A sheet of VSnS4 (C2/m) (2 layers) was studied in r²SCAN+D3(BJ), where its cleavage energy equals 0.32 J/m².

Y6GaBCPb (P4mm) was studied in DFT (LDA) (remark: doubtful: the cell and its end members may not have kept one structure), where its ΔE_mix vs. P4/mmm Y6GaB2Pb and P4/mmm Y6GaC2Pb equals -2.857 meV atom⁻¹.

Within DFT (r2SCAN), Hg incorporated on the Al sublattice (HgAl) in AlInPAs (Pmm2) (1 out of 8) is found to have a unit-cell parameter a of 4.090 Å, a b-axis length of 4.120 Å, a c-axis length of 5.808 Å, an average of the 4 shortest interatomic distances from the doping site of 2.591 Å and a change in average atomic volume of 1.306 %.

Within GLLB-SC, a 2D slab of SnPbO2 (P4/nmm) (3-layer) is found to have a computed bandgap of 1.97 eV.

GeSi3C3Sn (P3m1) was studied in DFT (LDA), where its ΔEf equals 0.38 eV atom⁻¹.

Within DFT-PBEsol, In incorporated on the Ag sublattice (InAg) in SnAlLi5Ag (R3m) (1 out of 4) is found to have a unit-cell parameter a of 4.585 Å, a c-axis length of 22.51 Å, an average of the 14 shortest interatomic distances from the doping site of 3.043 Å and a change in average atomic volume of 1.635 %.

The (10-10) facet of hexagonal PbPt (3.7 Å slab) was studied in DFT-PBE, where its vacuum work function equals 4.10 eV.

Within PET-OMAD-S (machine-learned potential), a neutral W monovacancy (VW) (site 3 of 3) in ordered WS1.5Te0.5 (Imm2) (24 atoms per supercell, pure elements as reference) (remark: doubtful: it includes the strain energy of another functional's geometry) is found to have a formation energy E_f of 5.57 eV.

Within DFT-PBEsol, a neutral B interstitial defect (B_i) in zirconium nitride (ZrN) (P6_3/mmc) (36-atom supercell, N-rich conditions) is found to have a formation energy E_f of 4.58 eV.

Ga2InAlO6 (R3) was studied in PBEsol+D3(BJ), where its computed width of the largest electronic gap close to EF equals 2.637 eV and its computed HOMO-LUMO energy gap ΔEHL equals 2.637 eV.

Within PET-MAD-S 1.6 (machine-learned potential), the (110) surface of LaTh3Zn2 (Fmm2) (7.3 Å film) is found to have a γ_surf of 1.17 J/m².

Ni3Pt5GeSi3 (Pm) was studied in PET-OMat-S (machine-learned potential), where its compression modulus equals 169 GPa.

boron phosphide (BP) (R3m) was studied in r²SCAN+rVV10, where its unit-cell parameter a equals 3.203 Å and its c-axis length equals 11.25 Å.

Within HSE06@PBE, a 2D slab of ordered AlSe0.5S0.5 (P-3m1) (2-layer) is found to have a computed lowest direct band-gap energy E_dir of 3.331 eV.

Within DFT (r2SCAN), cesium germanium chloride (CsGeCl3) (P2_1/m) is found to have a ΔEf of -1.52 eV atom⁻¹.

Within r²SCAN+SOC, a neutral Hf-on-Zr antisite (site 1 of 2) in HfZr3CN3 (Pmmm) (32-atom cell, from the pure elements) (remark: doubtful: it includes the strain energy of another functional's geometry) is found to have a formation energy E_f of -0.01 eV.

Within DFT-PBE, Sn substituting for Bi in Laves phase CsBi2 (Fd-3m) (1 in 16) (remark: doubtful: the k-mesh, or the interpolation on it, may be too coarse) is found to have a substitution energy E_sub of 0.50 eV.

Within SCAN, a neutral Si-on-Mo antisite in MoSi2 (Fmmm) (under +0.75% of biaxial strain in the (110) plane, 27-atom cell) is found to have an average DOS within approximately ±0.4 eV of the Fermi level of 0.246 states/eV per atom.

A neutral P interstitial (P_i) in Ga3AlPAs2Sb (P1) (32 atoms/cell) was studied in r²SCAN+D3(BJ)-ATM, where its cell spin magnetic moment equals 1 Bohr magnetons and its highest spin magnetic moment among all atomic sites equals 0.216 Bohr magnetons.

SnS2 (I41/amd) was studied in DFT (r2SCAN), where its unit-cell parameter a equals 7.379 Å and its c-axis length equals 10.43 Å.

The (11-20) surface of Si2CGe (P3m1) (8.6 Å film) was studied in DFT (r2SCAN), where its γ_surf equals 0.32 J/m².

A 2D slab of scandium(III) telluride (Sc2Te3) (R-3m) (3-layer) was studied in PBE+D3(BJ), where its electron affinity (EA) equals 4.88 eV.

A (110) slab of LaAg2Mg (thickness: approx. 10 Å, indexing: ordered cell) was studied in DFT (r2SCAN), where its vacuum work function equals 2.64 eV.

ordered Cs0.25Rb0.75Cl (Im-3m) was studied in vdW-DF-cx, where its computed bandgap equals 5.37 eV.